Simulation summary

| compound | space group | functional | remark | ΔE<sub>f</sub> [eV per atom] |
|---|---|---|---|---|
| Li3Ag3NAs | P3m1 | DFT-PBEsol | - | 0.1 |
| AgBiF4 | Cmmm | DFT-r2SCAN | - | -2.0 |
| cubic La<sub>3</sub>InB | Pm-3m, #221 | DFT-PBEsol | doubtful: it includes the strain energy of another functional's geometry | -0.1 |
| AlB5Sb6 | P-62m | PBE+D3 | - | 0.9 |